Computed values

crystal & space group & method & remark & mixing energy relative to S and Te in the P3121 structure [meV/atom] \\
\hline
Te2S & C2 & rSCAN & doubtful: it includes the strain energy of another functional's geometry & 28.73 \\